1. Hf₃CaN₄ (space group #65): DFT (r2SCAN) net magnetic moment 0.00 μB/atom
2. SnRb₄O₃ (space group #61): HSEsol net magnetic moment 0.00 μB/atom
3. ScCd₂SbO₆ (space group #14): DFT (r2SCAN) net magnetic moment 0.00 μB/atom
4. HgNi₂Tb₆ (space group #71): DFT (r2SCAN) (remark: 4f moments left out) net magnetic moment 0.00 μB/atom
5. Zr₂Y₃N₄ (space group #164): rev-vdW-DF2 net magnetic moment 0.00 μB/atom
6. ZnZr₃O (space group #63): r2SCAN+rVV10 net magnetic moment 0.00 μB/atom
7. Pt2Bi3Sb (space group P21): DFT (r2SCAN) net magnetic moment 0.00 μB/atom
8. ReScSi (space group #62): DFT (r2SCAN) net magnetic moment 0.00 μB/atom
9. CaB₂C₆ (space group #38): r2SCAN+rVV10 net magnetic moment 0.00 μB/atom
10. SnCu₆O₈ (space group #225): r2SCAN+U net magnetic moment 0.00 μB/atom
11. InBi₃S₆ (space group #160): HSE06+D3 net magnetic moment 0.00 μB/atom
12. GeSeS (space group #14): DFT (r2SCAN) net magnetic moment 0.00 μB/atom
13. MoDyC₂ (space group #62): DFT (r2SCAN) (remark: 4f moments left out) net magnetic moment 0.00 μB/atom
14. Y5BS4 (space group I4/m): DFT (r2SCAN) net magnetic moment 0.00 μB/atom
15. Fe₄ScSi₂ (space group #58): DFT (r2SCAN) net magnetic moment 0.00 μB/atom
16. PtNbSi (space group #62): DFT (r2SCAN) net magnetic moment 0.00 μB/atom
17. Ba₂GeAs₂ (space group #14): DFT (r2SCAN) net magnetic moment 0.00 μB/atom
18. VMnO₄ (space group #74): r2SCAN+U+rVV10 net magnetic moment 0.00 μB/atom
19. Cd₇CaO₈ (space group #187): hybrid DFT (HSE06) net magnetic moment 0.00 μB/atom
20. Na2Ba3 (space group I4/mmm): r2SCAN+rVV10 net magnetic moment 0.00 μB/atom
21. inverse perovskite AlSc₃N: DFT (r2SCAN) net magnetic moment 0.00 μB/atom
22. NiMgGe₂O₆ (space group #15): r2SCAN+U net magnetic moment 0.00 μB/atom
23. TaHfSe₄ (space group #12): r2SCAN+rVV10 net magnetic moment 0.00 μB/atom
24. TaS2 (space group P-6m2): r2SCAN+rVV10 (remark: the magnetic order is undecided) net magnetic moment 0.22 μB/atom